Calculated properties

SiH4 adsorbed on Ru(0001) precovered with 2.5 acac per nm² (1.59 nm² cell, acac: acetylacetonate) was studied in rev-vdW-DF2 (remark: an adsorbed state may be short-lived; only a state on top of the layer, and a chemisorbed one may have been missed; it may split as it lands), where its sum of net atomic Bader charges over the adsorbate equals 0.01 e, its adsorption-induced work function change equals 0.09 eV and its top harmonic vibrational frequency of the adsorbed species equals 2193 cm⁻¹.